Computed values

## Cs₂PbTe₂ (space group Ibam)
G0W0 from r2SCAN, before the exciton results
calculated fundamental gap from G0W0 without electron–hole interaction: 2.74 eV

## AlCsSe₂ (space group C2/c)
G0W0 from r2SCAN, before the exciton results
calculated fundamental gap from G0W0 without electron–hole interaction: 4.75 eV

## O₄Se₃ (space group P3₁21)
G0W0 from r2SCAN, before the exciton results
calculated fundamental gap from G0W0 without electron–hole interaction: 2.95 eV

## Li2WO4 (space group R-3)
G0W0 from r2SCAN, before the exciton results
calculated fundamental gap from G0W0 without electron–hole interaction: 8.13 eV

## N₂O₃Zr₃ (space group Cmcm)
G0W0 from r2SCAN, before the exciton results
calculated fundamental gap from G0W0 without electron–hole interaction: 4.38 eV

## Ga4Al2O7 (space group Cmc21)
G0W0 from r2SCAN, before the exciton results
calculated fundamental gap from G0W0 without electron–hole interaction: 5.14 eV